Calculated properties

| Compound | Case | Method | Remark | Result |
|---|---|---|---|---|
| cyclo[CH$_2$CH$_2$CH$_2$CH$_2$CH](ads) → cyclo[CH$_2$CH$_2$CH$_2$CHCH](ads) + H(ads) over Al-terminated Al$_3$Ta (110) | - | harmonic transition-state theory on rev-vdW-DF2 | this method missed its lab check on barriers | decadic logarithm of the forward rate coefficient in s⁻¹ at 200 °C 3.2; decadic logarithm of the forward rate coefficient in s⁻¹ at 300 °C 4.9; decadic logarithm of the forward rate coefficient in s⁻¹ at 400 °C 6.2; 300 °C reverse rate constant per site at unit coverages, log10(k/s⁻¹) 10.4 |
| reaction Ru(tmm)(CO)3* + O* → Ru(CO)3* + CH2C(CH2)CH2O* on Ru(0001) precovered with 5.0 O per nm² | 1.59 nm² cell, tmm: trimethylenemethane | harmonic transition-state theory on rev-vdW-DF2 | this method missed its lab check on clean surfaces' barriers; the barrier may be too low, as DFT didn't follow the whole path; DFT didn't follow the whole path; the saddle is mainly another motion than the bond's breaking; may be too fast, as any rise to the separated fragments isn't counted | log10 of the site-normalized forward rate constant in s⁻¹ at unit coverages, 200 °C -2.3; log10 of the site-normalized forward rate constant in s⁻¹ at unit coverages, 300 °C 0.3; log10 of the site-normalized forward rate constant in s⁻¹ at unit coverages, 400 °C 2.0 |
| the reaction MoO2(NH2)Br2* → MoO2(NH2)Br* + Br* on Mo/N-terminated β-Mo2N(001) | - | harmonic transition-state theory on rev-vdW-DF2 | this method missed its lab check on barriers | decadic logarithm of the forward rate coefficient in s⁻¹ at 200 °C 11.7; decadic logarithm of the forward rate coefficient in s⁻¹ at 300 °C 11.8; decadic logarithm of the forward rate coefficient in s⁻¹ at 400 °C 11.9; 300 °C reverse rate constant per site at unit coverages, log10(k/s⁻¹) 0.0 |
| reaction Si2H6* → 2 SiH3* on Ni/Si-terminated NiSi(111) precovered with 2.6 Si per nm² | 1.16 nm² of surface per periodic cell | harmonic transition-state theory on r2SCAN+rVV10//rev-vdW-DF2 | the same calculation in rev-vdW-DF2 missed its lab check on clean surfaces' barriers | decadic logarithm of the forward rate coefficient in s⁻¹ at 200 °C 4.1; decadic logarithm of the forward rate coefficient in s⁻¹ at 300 °C 5.2; decadic logarithm of the forward rate coefficient in s⁻¹ at 400 °C 5.9; 300 °C reverse rate constant per site at unit coverages, log10(k/s⁻¹) -4.5; log10 of the reaction probability per gas-surface collision at 300 °C -6.9 |
| the reaction cyclo[CH2CHCHCHCHCH]* → C6H6* + H* on Mo(111) | - | harmonic transition-state theory on r2SCAN+rVV10//rev-vdW-DF2 | the same calculation in rev-vdW-DF2 missed its lab check on barriers | decadic logarithm of the forward rate coefficient in s⁻¹ at 200 °C 12.4; decadic logarithm of the forward rate coefficient in s⁻¹ at 300 °C 12.6; decadic logarithm of the forward rate coefficient in s⁻¹ at 400 °C 12.6; 300 °C reverse rate constant per site at unit coverages, log10(k/s⁻¹) 4.5 |
| reaction chain-C6* → CCCCC* + C* on Ru/Si-terminated CsCl-type RuSi(110) | chain-C6: a chain of bare carbon atoms | harmonic transition-state theory on r2SCAN+rVV10//rev-vdW-DF2 | the same calculation in rev-vdW-DF2 missed its lab check on barriers; the surface itself rearranges; a much lower path may exist | decadic logarithm of the forward rate coefficient in s⁻¹ at 200 °C -9.5; decadic logarithm of the forward rate coefficient in s⁻¹ at 300 °C -5.6; decadic logarithm of the forward rate coefficient in s⁻¹ at 400 °C -2.8; 300 °C reverse rate constant per site at unit coverages, log10(k/s⁻¹) -1.4 |
| Ta(NH)Cl$_2$* → TaCl$_2$* + NH* on the N-terminated ε-TaN(10$\bar{1}$1) surface | - | harmonic transition-state theory on RPBE//rev-vdW-DF2 | the saddle has no imaginary mode on a rigid slab; the barrier may be far too high, as the path may not begin at the reactant's lowest pose | decadic logarithm of the forward rate coefficient in s⁻¹ at 200 °C 2.3; decadic logarithm of the forward rate coefficient in s⁻¹ at 300 °C 4.1; decadic logarithm of the forward rate coefficient in s⁻¹ at 400 °C 5.4; 300 °C reverse rate constant per site at unit coverages, log10(k/s⁻¹) 7.4 |
| the reaction HCN* → CH* + N* on Al/Co-terminated CoAl(110) | - | harmonic transition-state theory on rev-vdW-DF2 | this method missed its lab check on barriers | decadic logarithm of the forward rate coefficient in s⁻¹ at 200 °C -3.5; decadic logarithm of the forward rate coefficient in s⁻¹ at 300 °C -0.6; decadic logarithm of the forward rate coefficient in s⁻¹ at 400 °C 1.4; 300 °C reverse rate constant per site at unit coverages, log10(k/s⁻¹) -1.0; log10 of the reaction probability per gas-surface collision at 300 °C 0.0 |
| AlHCl$_2$(ads) → AlHCl(ads) + Cl(ads) on the W(110) surface | - | harmonic transition-state theory on RPBE//rev-vdW-DF2 | - | decadic logarithm of the forward rate coefficient in s⁻¹ at 200 °C 12.3; decadic logarithm of the forward rate coefficient in s⁻¹ at 300 °C 12.3; decadic logarithm of the forward rate coefficient in s⁻¹ at 400 °C 12.4; 300 °C reverse rate constant per site at unit coverages, log10(k/s⁻¹) 9.1; log10 of the reaction probability per gas-surface collision at 300 °C 0.0 |
| the reaction NbH2(Cp)* → NbH(Cp)* + H* on Si-terminated NbSi2(10-12) | - | harmonic transition-state theory on r2SCAN+rVV10//rev-vdW-DF2 | the same calculation in rev-vdW-DF2 missed its lab check on barriers; the surface itself rearranges | decadic logarithm of the forward rate coefficient in s⁻¹ at 200 °C 12.0; decadic logarithm of the forward rate coefficient in s⁻¹ at 300 °C 12.2; decadic logarithm of the forward rate coefficient in s⁻¹ at 400 °C 12.4 |
| the reaction CHOH* → COH* + H* on Al/Ir-terminated IrAl(110) | - | harmonic transition-state theory on r2SCAN+rVV10//rev-vdW-DF2 | the same calculation in rev-vdW-DF2 missed its lab check on barriers | decadic logarithm of the forward rate coefficient in s⁻¹ at 200 °C 4.0; decadic logarithm of the forward rate coefficient in s⁻¹ at 300 °C 5.6; decadic logarithm of the forward rate coefficient in s⁻¹ at 400 °C 6.7; 300 °C reverse rate constant per site at unit coverages, log10(k/s⁻¹) 1.1 |
| the reaction MoCp2* → Mo(Cp)* + (Cp)* on Si-terminated tetragonal MoSi2(112) | - | harmonic transition-state theory on r2SCAN+rVV10//rev-vdW-DF2 | the same calculation in rev-vdW-DF2 missed its lab check on barriers; the saddle is mainly another motion than the bond's breaking | decadic logarithm of the forward rate coefficient in s⁻¹ at 200 °C 9.1; decadic logarithm of the forward rate coefficient in s⁻¹ at 300 °C 9.8; decadic logarithm of the forward rate coefficient in s⁻¹ at 400 °C 10.3 |
| CHCHCCHC(ads) → CCHCCHC(ads) + H(ads) on the Rh(111) surface | - | harmonic transition-state theory on rev-vdW-DF2 | this method missed its lab check on barriers | decadic logarithm of the forward rate coefficient in s⁻¹ at 200 °C 6.5; decadic logarithm of the forward rate coefficient in s⁻¹ at 300 °C 7.7; decadic logarithm of the forward rate coefficient in s⁻¹ at 400 °C 8.5; 300 °C reverse rate constant per site at unit coverages, log10(k/s⁻¹) 9.1 |
| loss of one H atom from adsorbed CH$_3$C(CH$_2$)NCCH$_3$ to the surface, forming CH$_3$C(CH)NCCH$_3$* and H*, on Si-terminated CoSi$_2$(111) | - | harmonic transition-state theory on rev-vdW-DF2 | this method missed its lab check on barriers | decadic logarithm of the forward rate coefficient in s⁻¹ at 200 °C 9.1; decadic logarithm of the forward rate coefficient in s⁻¹ at 300 °C 9.5; decadic logarithm of the forward rate coefficient in s⁻¹ at 400 °C 9.7; 300 °C reverse rate constant per site at unit coverages, log10(k/s⁻¹) 8.2 |
| the reaction COH* → OH* + C* on Pt(111) | - | harmonic transition-state theory on rev-vdW-DF2 | this method missed its lab check on barriers | decadic logarithm of the forward rate coefficient in s⁻¹ at 200 °C -8.2; decadic logarithm of the forward rate coefficient in s⁻¹ at 300 °C -4.6; decadic logarithm of the forward rate coefficient in s⁻¹ at 400 °C -2.0; 300 °C reverse rate constant per site at unit coverages, log10(k/s⁻¹) 7.0 |
| the reaction AlH(CH3)2* + TiBr4* → AlH(CH3)2Br* + TiBr3* on Al-terminated Al3Ti(110) | - | harmonic transition-state theory on RPBE//rev-vdW-DF2 | the program warned about an electronic state | log10 of the site-normalized forward rate constant in s⁻¹ at unit coverages, 200 °C 8.4; log10 of the site-normalized forward rate constant in s⁻¹ at unit coverages, 300 °C 9.2; log10 of the site-normalized forward rate constant in s⁻¹ at unit coverages, 400 °C 9.8; 300 °C reverse rate constant per site at unit coverages, log10(k/s⁻¹) 10.0 |
| surface reaction [Al(N(CH$_3$)$_2$)Cl]_ad → [Al(N(CH$_3$)$_2$)]_ad + Cl_ad on γ-TiAl(110) terminated by Al | - | harmonic transition-state theory on r2SCAN+rVV10//rev-vdW-DF2 | the same calculation in rev-vdW-DF2 missed its lab check on barriers; the slab's lower magnetic state isn't used | decadic logarithm of the forward rate coefficient in s⁻¹ at 200 °C 2.7; decadic logarithm of the forward rate coefficient in s⁻¹ at 300 °C 4.4; decadic logarithm of the forward rate coefficient in s⁻¹ at 400 °C 5.7; 300 °C reverse rate constant per site at unit coverages, log10(k/s⁻¹) 12.4 |
| CH$_3$CH$_2$NHCH$_3$(ads) → CH$_3$NHCH$_2$CH$_2$(ads) + H(ads) on the Ni(111) surface | - | harmonic transition-state theory on RPBE//rev-vdW-DF2 | - | decadic logarithm of the forward rate coefficient in s⁻¹ at 200 °C 3.6; decadic logarithm of the forward rate coefficient in s⁻¹ at 300 °C 5.2; decadic logarithm of the forward rate coefficient in s⁻¹ at 400 °C 6.3; 300 °C reverse rate constant per site at unit coverages, log10(k/s⁻¹) 7.9; log10 of the reaction probability per gas-surface collision at 300 °C -11.6 |
| the reaction CH3N(CH)CH2* → CH3N(C)CH2* + H* on Ni-terminated δ-Ni2Si(100) (axes b < a < c) | - | harmonic transition-state theory on RPBE//rev-vdW-DF2 | - | decadic logarithm of the forward rate coefficient in s⁻¹ at 200 °C 2.0; decadic logarithm of the forward rate coefficient in s⁻¹ at 300 °C 3.9; decadic logarithm of the forward rate coefficient in s⁻¹ at 400 °C 5.2; 300 °C reverse rate constant per site at unit coverages, log10(k/s⁻¹) 9.2 |
| reaction CH$_2$NCH$_2$* + O* → CH$_2$NCH* + OH* on the Cu(111) surface | - | harmonic transition-state theory on optB88-vdW//rev-vdW-DF2 | the same calculation in rev-vdW-DF2 missed its lab check on barriers | log10 of the site-normalized forward rate constant in s⁻¹ at unit coverages, 200 °C 3.3; log10 of the site-normalized forward rate constant in s⁻¹ at unit coverages, 300 °C 5.0; log10 of the site-normalized forward rate constant in s⁻¹ at unit coverages, 400 °C 6.2; 300 °C reverse rate constant per site at unit coverages, log10(k/s⁻¹) 5.1 |
| reaction W(CH3NCH2)(N(CH3)2)* → W(N(CH3)2)* + CH3NCH2* on Si-terminated tetragonal WSi2(112) | - | harmonic transition-state theory on rev-vdW-DF2 | this method missed its lab check on barriers; a much lower path may exist; an earlier saddle may be higher | decadic logarithm of the forward rate coefficient in s⁻¹ at 200 °C 1.8; decadic logarithm of the forward rate coefficient in s⁻¹ at 300 °C 3.9; decadic logarithm of the forward rate coefficient in s⁻¹ at 400 °C 5.5 |
| reaction Ni(tmeda)* → Ni(CH3N(CH3)CH2CHN(CH3)CH3)* + H* on Al/Ni-terminated NiAl(110) | tmeda: tetramethylethylenediamine | harmonic transition-state theory on r2SCAN+rVV10//rev-vdW-DF2 | the same calculation in rev-vdW-DF2 missed its lab check on barriers; the barrier may be too low, as DFT didn't follow the whole path | decadic logarithm of the forward rate coefficient in s⁻¹ at 200 °C 2.6; decadic logarithm of the forward rate coefficient in s⁻¹ at 300 °C 4.5; decadic logarithm of the forward rate coefficient in s⁻¹ at 400 °C 5.9; 300 °C reverse rate constant per site at unit coverages, log10(k/s⁻¹) 5.8 |
| elementary step *C$_6$H$_6$ → *cyclo[CCHCHCHCHCH] + *H on the Ir(211) facet | - | harmonic transition-state theory on optB88-vdW//rev-vdW-DF2 | the same calculation in rev-vdW-DF2 missed its lab check on barriers | decadic logarithm of the forward rate coefficient in s⁻¹ at 200 °C 0.6; decadic logarithm of the forward rate coefficient in s⁻¹ at 300 °C 2.8; decadic logarithm of the forward rate coefficient in s⁻¹ at 400 °C 4.4; 300 °C reverse rate constant per site at unit coverages, log10(k/s⁻¹) 3.8; log10 of the reaction probability per gas-surface collision at 300 °C 0.0 |
| breakup of surface-bound SiF$_3$I into surface-bound SiF$_2$I and F fragments on (021)-oriented, Si-terminated C49 TiSi$_2$ (crystal axes chosen so that a < c < b) | - | harmonic transition-state theory on rev-vdW-DF2 | this method missed its lab check on barriers; the path may rise further; only an estimate, as no saddle converged | decadic logarithm of the forward rate coefficient in s⁻¹ at 200 °C 8.9; decadic logarithm of the forward rate coefficient in s⁻¹ at 300 °C 9.4; decadic logarithm of the forward rate coefficient in s⁻¹ at 400 °C 9.8; log10 of the reaction probability per gas-surface collision at 300 °C -4.5 |
| decomposition of chemisorbed or physisorbed Al(C$_2$H$_5$)$_2$Br to surface-bound Al(C$_2$H$_5$)$_2$ and Br on Al/Sc-terminated Al$_3$Sc(111) | - | harmonic transition-state theory on optB88-vdW//rev-vdW-DF2 | the same calculation in rev-vdW-DF2 missed its lab check on barriers; an earlier saddle may be higher; no saddle was found on the path | decadic logarithm of the forward rate coefficient in s⁻¹ at 200 °C 12.9; decadic logarithm of the forward rate coefficient in s⁻¹ at 300 °C 13.0; decadic logarithm of the forward rate coefficient in s⁻¹ at 400 °C 13.1; 300 °C reverse rate constant per site at unit coverages, log10(k/s⁻¹) 12.2; log10 of the reaction probability per gas-surface collision at 300 °C 0.0 |
| CH$_3$NH$_2$(a) → CH$_3$(a) + NH$_2$(a), RhAl(110), Al/Rh termination | - | harmonic transition-state theory on optB88-vdW//rev-vdW-DF2 | the same calculation in rev-vdW-DF2 missed its lab check on barriers | decadic logarithm of the forward rate coefficient in s⁻¹ at 200 °C -7.1; decadic logarithm of the forward rate coefficient in s⁻¹ at 300 °C -3.6; decadic logarithm of the forward rate coefficient in s⁻¹ at 400 °C -1.2; 300 °C reverse rate constant per site at unit coverages, log10(k/s⁻¹) -3.3; log10 of the reaction probability per gas-surface collision at 300 °C -11.1 |
| reaction CH3C* → CH3* + C* on Si-terminated TiSi(210) (axes b < c < a) | - | harmonic transition-state theory on r2SCAN+rVV10//rev-vdW-DF2 | the same calculation in rev-vdW-DF2 missed its lab check on barriers | decadic logarithm of the forward rate coefficient in s⁻¹ at 200 °C -9.5; decadic logarithm of the forward rate coefficient in s⁻¹ at 300 °C -5.4; decadic logarithm of the forward rate coefficient in s⁻¹ at 400 °C -2.5 |
| reaction Pt(cyclo[C(CH2)CHCHCHCH])* → Pt* + cyclo[C(CH2)CHCHCHCH]* on Si-terminated PtSi(011) (axes b < a < c) | - | harmonic transition-state theory on rev-vdW-DF2 | this method missed its lab check on barriers; the saddle has no imaginary mode on a rigid slab | decadic logarithm of the forward rate coefficient in s⁻¹ at 200 °C 6.0; decadic logarithm of the forward rate coefficient in s⁻¹ at 300 °C 7.2; decadic logarithm of the forward rate coefficient in s⁻¹ at 400 °C 8.0; 300 °C reverse rate constant per site at unit coverages, log10(k/s⁻¹) 11.7 |